DFT results

Crystal & Symmetry & Method & Magnetic moment per atom [Bohr magnetons per atom] \\
\hline
rubidium germanium bromide (RbGeBr$_3$) & #160 & r²SCAN+rVV10 & 0.00 \\